According to LAK with a full core hole on r²SCAN geometries, an O atom (neighbours Zn at 1.99 Å (which has 4 O), In at 2.15 Å (4 O), In at 2.18 Å (5 O), In at 2.34 Å (6 O); 1.94 Å from the defect) at an O vacancy (charge +2; the missing O was bonded to 2 In and 2 Zn; nearest metals Zn at 2.0 Å, In at 2.2 Å, In at 2.5 Å, Zn at 2.6 Å and Ga at 3.1 Å) in non-crystalline InGaZnO4 (remark: such values missed their lab check; a learned potential made the glass; includes a lasting rearrangement of the glass) has a shift of the onset of the O K-edge absorption (relative to the same atom without the defect) of -0.13 eV and a shift of the centroid of the O K-edge absorption (relative to the same atom without the defect) of -0.17 eV.